Computed values

We ran r2SCAN shifted to the HSE06 gap on C6Cs2N6OsZn (Fm-3m, No. 225) and found that its refractive index at long wavelengths is 1.81, its electronic permittivity is 3.27, its refractive index at 589 nm is 1.85, its Abbe number is 30, its onset of direct absorption at 1 per μm is 5.73 eV and its computed onset above band gap is 0.29 eV.